Computed values

Within HSE06, SiGeO4 [I-4] (+5.4% shear strain between [100] and [001]) is found to have a calculated smallest direct gap of 6.807 eV, an energy relative to the unstrained cell of 3.548 meV/atom and a shear stress of 1.391 GPa. Pb2ZnS3 [No. 139] was studied in PBE0-1/3+SOC, where its calculated smallest direct gap equals 2.495 eV. C10H12As2 [No. 2] was studied in B1WC, where its calculated smallest direct gap equals 3.814 eV. Within rVV10, C12H12N2Te2 [No. 2] (pressure: 3 GPa) (remark: doubtful: the cell isn't fully relaxed) is found to have a calculated smallest direct gap of 1.000 eV. chalcopyrite AgAlS2 [I-42d] (-2% biaxial strain in the (100) plane) was studied in GGA-PBEsol, where its calculated smallest direct gap equals 1.833 eV. In the lab, unstrained AgAlS2 (chalcopyrite, I-42d) shows a band gap of 3.13 eV. Cs2UO2Cl4 [No. 12] (+1.5% biaxial strain parallel to (010)) was studied in HSE06, where its calculated smallest direct gap equals 4.228 eV. Within DD-PBE0, K2CaBr4 [No. 139] is found to have a calculated smallest direct gap of 6.902 eV. Within optB86b-vdW, C2H8ClN5O [P-1] (-4.5% uniaxial strain along [001]) is found to have a calculated smallest direct gap of 4.508 eV. Pb2CdZnSe4 [No. 6] (pressure: 2 GPa) was studied in rMS-RPBEl, where its calculated smallest direct gap equals 1.870 eV. Within B3LYP, MgCdHg2S4 [Pmm2] is found to have a calculated smallest direct gap of 1.940 eV. Within MS2, CaZn2O3 [No. 119] is found to have a calculated smallest direct gap of 1.546 eV. Within HSE06, CdAlPS [No. 160] is found to have a calculated smallest direct gap of 2.832 eV, a shear modulus (Hill average) of 33.68 GPa, a Young's modulus (Hill average) of 87.80 GPa, an elastic constant C11 of 122.8 GPa, an elastic constant C12 of 48.27 GPa and an elastic constant C13 of 45.48 GPa. Within r2SCAN+rVV10, In7GaTe3Se5 [P3m1] (at 3 GPa) is found to have a calculated smallest direct gap of 0.445 eV. brookite TiO2 (+1.5% axial strain along [100] at fixed cross-section) was studied in r²SCAN, where its calculated smallest direct gap equals 2.654 eV. In the lab, unstrained TiO2 (brookite, Pbca) shows a band gap of 3.0 eV. NaFeAlH6 [No. 149] ((0001) biaxial strain, ε_∥ = +1.5%, ε_⊥ = 0) was studied in HSE06, where its calculated smallest direct gap equals 3.484 eV, its energy relative to the unstrained cell equals 2.112 meV/atom and its mean in-plane stress, positive in tension equals 2.637 GPa. CaSeO3 [P21/c] (+0.75% biaxial strain in the (010) plane) was studied in HSE06, where its calculated smallest direct gap equals 6.032 eV.